Crystal; System; Functional; Remark; Passivation reaction energy (negative if exothermic) exchanging atoms with Si and α-Ga (Fermi level at mid-gap of In0.5Ga0.5As) [eV]
a Ga dangling bond (backed by three As) with Si in place of the Ga near the interface of Al2O3 on In0.5Ga0.5As(110); 1.1 Å into the In0.5Ga0.5As from interface 1, the upper (110) face of In0.5Ga0.5As against Al2O3; HSE06 hybrid DFT; "one site in one model; a hybrid's energy for a metal is a doubtful reference; not checked against measurements"; 1.18